First-principles data

| compound | symmetry | system | method | remark | result |
|---|---|---|---|---|---|
| cubic perovskite TiLaO3 | - | at 16 GPa | DFT-PBEsol | - | density of states within about 0.2 eV of the Fermi energy 0.356 states/eV per atom |
| TaHf2TiSi4 | Pmmm, orthorhombic | -0.75% uniaxial strain along [100] | DFT-PBEsol | - | density of states within about 0.2 eV of the Fermi energy 0.510 states/eV per atom; strain-induced change in total energy 0.471 meV/atom; uniaxial normal stress (compression negative) -1.214 GPa |
| CoCr2 | Fd-3m, cubic | on the lattice of Cr2Ru | WC | - | density of states within about 0.2 eV of the Fermi energy 1.107 states/eV per atom; near-EF spin polarization -0.14 %; highest spin moment of any atom 0.744 Bohr magnetons |
| ordered W1.5Mo1.5Ni | P4mm, tetragonal | +4.5% shear strain between [001] and [110] | DFT-PBEsol | - | density of states within about 0.2 eV of the Fermi energy 0.812 states/eV per atom; strain-induced change in total energy 13.97 meV/atom; τ 6.934 GPa |
| YUO4 | P4/mmm | +1.6% biaxial strain in the (001) plane | DFT-r2SCAN | doubtful | density of states within about 0.2 eV of the Fermi energy 0.189 states/eV per atom; near-EF spin polarization 100 % |
| Pt5Mo3 | Pmm2, orthorhombic | - | DFT-r2SCAN | - | density of states within about 0.2 eV of the Fermi energy 0.827 states/eV per atom |
| Ni2PdPtFe6 | P4mm, tetragonal | - | WC | - | density of states within about 0.2 eV of the Fermi energy 0.753 states/eV per atom; near-EF spin polarization -54.02 %; highest spin moment of any atom 2.888 Bohr magnetons |
| Lu2NiIrAl4 | Amm2 | +3% biaxial strain in the (010) plane, other dimensions held | DFT-r2SCAN | - | density of states within about 0.2 eV of the Fermi energy 0.460 states/eV per atom; strain-induced change in total energy 20.15 meV/atom; average in-plane stress (tensile positive) 6.061 GPa |